Simulation summary

crystal & symmetry & system & functional & remark & result \\
\hline
zinc-blende GaP & F-43m & Na on Ga's site, charge -2, no free-carrier scattering, 1e20 defects/cm³ & PBEsol (partly with r²SCAN force constants) + T-matrix and Boltzmann transport & the same calculation in r2SCAN missed its lab check on dopants that give free carriers; the defect's scattering is probably a little low & average phonon-defect scattering rate at 0.5 THz 0.089 ns⁻¹; average phonon-defect scattering rate at 1 THz 2.0 ns⁻¹; average phonon-defect scattering rate at 1.5 THz 43 ns⁻¹; average phonon-defect scattering rate at 2 THz 110 ns⁻¹; average phonon-defect scattering rate at 3 THz 69 ns⁻¹ \\
InGaZnO4 quenched into the amorphous state at 3 K ps⁻¹ & - & O atom (bonded to 1 Ga and 3 Zn; 3.24 Å from the defect) at an O vacancy (charge +2; the missing O was bonded to 2 Ga and 1 Zn; nearest metals Ga at 1.9 Å, Zn at 1.9 Å, Ga at 2.0 Å, Zn at 3.2 Å and Zn at 3.3 Å) & LAK on r²SCAN geometries & such values missed their lab check; a learned potential made the glass & oxygen-17 quadrupolar coupling C_Q -3.47 MHz \\
monoclinic HfO2 & P21/c & Ta on Hf's site, net spin 0 μB at charge +1 and 1 μB at charge 0 & DFT-r2SCAN & - & offset ΔQ of the potential energy curve minima for charge states +1 and 0 1.39 amu^½ Å; maximum atomic displacement between charge states +1 and 0 0.10 angstrom \\
HCHO adsorbed on α-cristobalite SiO2(101) with 2.4 × 10¹⁴ OSiMe3 and 2.4 × 10¹⁴ OH per cm² & - & coverage 0.61 per nm², intact & RPBE-D3//r²SCAN+rVV10 & not checked against measurements; distant slab atoms move, so it may depend on the cell's size; one of several forms of this termination; at best metastable, as a reacted form is lower in r2SCAN+rVV10 & electronic adsorption energy ΔE_ads, exothermic negative -0.47 eV \\
tetragonal (P42/nmc) HfO2 with La on 12.5% of the cation sites, Ti on 6.25% of the cation sites and compensating vacancies on 3.12% of the O sites & - & stress-free, one quasi-random Hf26La4Ti2O62 cell & DFT-r2SCAN & the same calculation in r2SCAN+rVV10 missed its lab check; the tetragonal cell is distorted, and is tetragonal only on average & orientationally averaged static dielectric constant, clamped cell 28.1; smallest principal component of the clamped static dielectric tensor 24.2; intermediate principal static κ at fixed strain 28.1; highest principal static relative permittivity at constant strain 32.0 \\
CsCl-type NiAl(110) with an ordered adlayer of one H atom per primitive surface cell & - & primitive surface cell & LAK + Boltzmann transport & the same calculation in r2SCAN missed its lab check on pure metals; the layer's order was imposed; the layer has no moiré or disorder to scatter from & non-specularity 1 − p of electron scattering (0 if specular) 0.835; excess resistivity × film thickness per surface, thick-film limit, mean over current directions 11.61 μΩ cm nm; (ρ − ρ_bulk)·d per surface of a thick film, current parallel to [001] 7.89 μΩ cm nm; (ρ − ρ_bulk)·d per surface of a thick film, current parallel to [1-10] 15.35 μΩ cm nm \\
fully strained (unrelaxed in-plane) epitaxial Pd layer on Cu(110) & - & - & r²SCAN+rVV10 & - & biaxial misfit strain relative to the film's own fcc (110) plane (tensile positive) -8.5 % \\
pristine Cu2O(111) & - & ordered monolayer of the thiol C11H24S (R-SH → RS* + H*, R = undecyl, H* on a surface anion), 3.23 molecules per nm², 1 per cell & rev-vdW-DF2 & a non-stoichiometric surface may be more stable; includes a rearrangement of the surface & total number of gauche linkages in the tails 0 per cell; average number of bonds to the surface 2 per molecule; mean bond length between adsorbate S and surface Cu 2.17 angstrom \\
anatase-type TiO2 containing 2 oxygen vacancies and 2 Ti-site Sr for every 8 formula units & - & lowest arrangement found, stress-free, space group P-1, the ideal anatase cell's axes a ≤ b, single domain at 0 K and fixed strain & DFT-PBEsol & the same calculation in r2SCAN+rVV10 missed its lab check; the anatase cell is probably only metastable; the anatase cell is partly reconstructed & ΔD/(ε0 ΔE) along c between E = ±1 MV/cm 16.8; electric-field-induced polarisation in the c direction at 1 MV/cm 1.40 μC/cm²; energy stored per unit volume in a 1 MV/cm field parallel to c 0.70 J/cm³ \\
adsorbate-free Ru (0001) facet & - & surface Ru atom (bonded to 9 Ru, and to O of the adsorbate; 0.1 Å above the adsorbate-free surface's top heavy atom) beside the adsorbed product of the step MoOCl4 → MoOCl3* + Cl*, coverage 0.99 per nm² & r²SCAN on r²SCAN+rVV10 geometries & the product may have lower forms & ground-state Bader charge of Ru 0.17 e; Bader charge on core-ionised Ru, counting the hole's positive charge -0.13 e \\
a 2-atom W cluster on monolayer 1T-PtSe2 & - & lowest form found, unreacted with the surface & rev-vdW-DF2 & the same calculation in r2SCAN+rVV10 missed its lab check; includes a reaction with the surface; rests on an intact structure that is metastable against reacting with the surface; the flat form isn't level & island binding energy per atom with respect to well-separated adatoms (> 0 if bound) -3.02 eV; dissociation energy for loss of one atom as an isolated adatom -6.03 eV \\
amorphous indium gallium zinc oxide with an atomic ratio of In:Ga:Zn = 1:3:6 & - & H atom (of a hydroxyl; nearest O at 0.966 and 2.18 Å; its O has Zn at 2.08 Å (which has 5 O), Zn at 2.15 Å (5 O), In at 2.32 Å (6 O)) at interstitial H (charge +1; as a hydroxyl; nearest metals Zn at 2.5 Å, Zn at 2.5 Å, Zn at 2.5 Å, In at 2.6 Å and Zn at 3.1 Å) & LAK on r²SCAN geometries & such values missed their lab check, which had only other elements; a learned potential made the glass & ²H quadrupolar coupling constant (C_Q) 0.304 MHz; electric field gradient asymmetry parameter 0.03 \\
rutile magnesium fluoride & - & As(i) & DD-RSH-CAM & a lower state may be missing; the host's gap may be too wide; this method missed its lab check & ε(0/−1) − Ev 10.30 eV; Ec − ε(0/−1) 3.90 eV; ε(−1/−2) − Ev 11.33 eV; Ec − ε(−1/−2) 2.88 eV; ε(−2/−3) − Ev 11.98 eV; Ec − ε(−2/−3) 2.23 eV \\
wurtzite AlN with 8.33% La on the cation sublattice & - & (0001) film at +2% biaxial strain, one quasi-random Al44La4N48 cell & r²SCAN+rVV10 & not checked against measurements & static dielectric constant perpendicular to c at fixed strain 9.85; static dielectric tensor component ε33 at fixed strain 11.80 \\
loss of neutral SH from La(SH)2⁻ to form La(SH)⁻ in the gas phase & - & - & ωB97M-V//ωB97X-D3(BJ) & not checked against measurements; a ground state's spin is unsure & energy change on dissociation at 0 K 4.24 eV \\
N on O's site in amorphous In-Ga oxide (In:Ga = 1:2) & - & at an O site originally bonded to Ga at 1.89 Å, Ga at 2.10 Å, In at 2.21 Å, In at 2.24 Å & DD-PBE0 & a learned potential made the glass; not checked against measurements, and a related check on crystals missed; one site in one model & Ec − ε(+1/−1) 1.28 eV; ε(+1/−1) − Ev 2.51 eV \\
yttrium-doped Hf0.5Zr0.5O2 in the polar Pca2_1 phase, Y on 12.5% of cation sites with compensating V_O on 3.12% of O sites & - & (111) film at 0% biaxial strain, one quasi-random Hf14Zr14Y4O62 cell & r²SCAN+rVV10 & - & density (ρ) 7.761 g/cm3; effective frequency of the polar phonons 286 1/cm \\
4H-SiC & P63mc & Cr on Si's site, in its lowest form at each charge & DFT-HSE06 & not checked against measurements & ΔV_rel (q = -1, EF = EV) 5.1 Å^3; relaxation volume for q = -1, EF at the CBM 4.7 Å^3; formation energy shift per percent of tensile biaxial (001) strain, q = -1, at EF = EV -141 meV/%; rate of change of the formation energy with uniaxial-stress tensile strain along [100], q = -1, Fermi energy at the valence band edge, lowest value over orientations -88 meV/%; strain coefficient of the formation energy (tension positive) for uniaxial loading along [100] with free lateral relaxation, most positive over orientations, charge -1, Fermi level at EV -40 meV/% \\
gas-phase dissociative ionization e⁻ + Ti(OMe)3 → Ti(OMe)2 + OCH3⁺ (rearranged) + 2 e⁻ & - & - & PBE0-D3(BJ)//ωB97X-D3(BJ) & not checked against measurements & thermodynamic threshold energy at 0 K 11.81 eV \\
2-atom Cu nanocluster on NH2- and H-functionalized Si(100)-(2×1) (one of each per dimer, all NH2 along one edge of the row) & - & lowest form found, unreacted with the surface & rev-vdW-DF2 & the same calculation in r2SCAN+rVV10 missed its lab check; may include a change of the surface itself; an atom lies within the surface; a much lower form may have been missed; rests on an intact structure that is metastable against reacting with the surface & formation energy per metal atom (reference: bulk metal) 1.26 eV; mean adsorption energy per atom relative to free atoms (positive = exothermic) 2.34 eV \\
breaking of the Ti-O bond in a cluster model of TiO2, Ti(OH)3-OTi(OH)3, on reaction with H3PO4 in the aqueous phase & - & 3 further explicit waters, etchant at 1 mol/L, an alternative to the lowest path found, a path on which the metal first binds the new group & PBE0-D3(BJ)/SMD//B3LYP-D4 & this method missed its lab check; the metal has fewer neighbors than in many solids, so may react far more easily than its film; the metal may hold too few waters; ωB97M-V's barriers on metals are below measured ones; forms with a further bridge, which can be much lower, were left out & overall free-energy barrier ΔG‡ (25 °C, largest climb from the reactants or any earlier minimum) 37.6 kJ/mol \\
β-Ga2O3 (C2/m) with substitutional Al_Ga at a concentration of 1.6×10²¹ cm⁻³ (4.17% of Ga sites) & - & periodic array of neutral dopants, site beside 6 O, at the undoped r2SCAN lattice, site symmetry m, no spin-orbit coupling & HSE06 on r²SCAN geometries & not checked against measurements; another form is close in energy, and other methods may prefer it & number of free charge carriers in the host bands per impurity atom 0.00; calculated bandgap from the top of the filled bands to the bottom of the empty bands in the doped cell, on the sampled k-mesh 4.169 eV \\
the aqueous oxidation of the Ge-Si bond of GeH2(SiH3)-SiH3 (a cluster model of SiGe) by HO2⁻ & - & 3 further explicit waters, etchant at 1 mol/L, multistep oxidation & r²SCAN-D4/SMD//B3LYP-D4 & this method missed its lab check; ωB97M-V's barriers for Ge and SiGe are far above those from measured etch rates & overall free-energy barrier ΔG‡ (25 °C, largest climb from the reactants or any earlier minimum) 34.1 kJ/mol; log10 k (Eyring, per bond, k in s⁻¹, 25 °C, 1 M etchant) 6.8 \\
adsorbate-free Cu (111) facet & - & F atom (bonded to N; one of 2 alike) of intact adsorbed NF2, coverage 1.14 per nm² & PBEsol ΔSCF on r²SCAN+rVV10 geometries & not checked against measurements & F 1s XPS chemical shift referenced to F bonded to H in the free HF molecule after addition of the adsorbate-free surface's work function -4.91 eV \\
gaseous Nb(NtBu)Cl2 & - & name: (tert-butylimido)dichloroniobium & ωB97M-V//ωB97X-D3(BJ) & not checked against measurements & vertical ionization energy 8.05 eV; adiabatic IP 7.66 eV \\
gaseous W(C2H4)(CO)5⁻ & - & doublet, anion of: pentacarbonyl(ethylene)tungsten & ωB97X-D3(BJ) & the ion is at best metastable & ZPE 2.517 eV \\
BH2F(a) → BHF(a) + H(a) on the W(110) facet & - & - & r²SCAN+rVV10//rev-vdW-DF2 & not checked against measurements & reaction energy with each species adsorbed separately -0.49 eV \\
electron-induced heterolytic cleavage IrHF2 → IrF2⁺ + H⁻ in the gas phase & - & - & r²SCAN-D4//ωB97X-D3(BJ) & not checked against measurements & thermodynamic threshold energy at 0 K 12.59 eV \\
elementary step Pt(CH3)* → Pt(CH2)* + H* on the Si-terminated (011) surface of PtSi (axes b < a < c) & - & - & harmonic transition-state theory on rev-vdW-DF2 & this method missed its lab check on barriers; the barrier may be too low, as DFT didn't follow the whole path & log10(kf/s⁻¹) at 200 °C 4.3; log10(kf/s⁻¹) at 300 °C 5.6; log10(kf/s⁻¹) at 400 °C 6.6; log10 of the reverse rate constant in s⁻¹ at 300 °C, per site at unit coverages 6.4 \\
the aqueous cleavage of the Si-Si bond of SiHF-Si on an edge of a ten-atom cage cut from silicon and capped with H, as on a (100) face (a cluster model of silicon) by HF & - & 3 further explicit waters, etchant at 1 mol/L, an alternative to the lowest path found, associative path & ωB97M-V/SMD//B3LYP-D4 & this method missed its lab check & overall free-energy barrier ΔG‡ (25 °C, largest climb from the reactants or any earlier minimum) 79.9 kJ/mol \\
rhombohedral YOF & R-3m & interstitial N, in the growth that favours it most, with chemical potentials relative to the elements of -1.03 eV for N & r²SCAN with HSE06 band edges & a lower state may be missing; the guest may have taken a host atom's site; not checked against measurements & formation energy (charge -3, Fermi level at VBM) 16.53 eV \\
Ga2Pd2La & P4/nmm & r2SCAN structure & LAK & a lower, magnetic state may exist & areal ballistic conductance for transport normal to the (001) plane 0.276 ×10¹⁵ S/m²; areal ballistic conductance for transport normal to the (100) plane 0.712 ×10¹⁵ S/m²; areal ballistic conductance for transport normal to the (110) plane 0.679 ×10¹⁵ S/m²; areal ballistic conductance for transport normal to the (101) plane 0.666 ×10¹⁵ S/m²; areal ballistic conductance for transport normal to the (111) plane 0.654 ×10¹⁵ S/m² \\